Computed values

Crystal, System, Method, Remark, Binding energy offset of the titanium 2p3/2 photoemission peak from the substrate's own peak [eV], "Ti 2p3/2 XPS shift due to initial-state effects, measured from the substrate's own peak [eV]", Core-hole screening contribution to the Ti 2p3/2 BE shift relative to the substrate signal [eV]
pristine TiN (100) facet, "surface Ti atom (bonded to H and 5 N; 0.1 Å below the adsorbate-free surface's top heavy atom; one of 2 alike) beside intact adsorbed SiH4, adsorbed at a surface density of 0.86 × 10¹⁴ per cm²", r2SCAN ΔSCF on r2SCAN+rVV10 geometries, "its lab check passed, but had no case like this", 0.10, 0.17, -0.07
clean C54 TiSi2(001) surface, "surface Ti atom (bonded to H and 8 Si, and to C and Al of the adsorbate; 0.1 Å above the adsorbate-free surface's top heavy atom) beside intact adsorbed AlEt3, adsorbed at a surface density of 0.64 × 10¹⁴ per cm²", r2SCAN ΔSCF on r2SCAN+rVV10 geometries, "its lab check passed, but had no case like this; the thin slab distorts; the surface is metastable, as it has a lower form", 0.72, 1.08, -0.36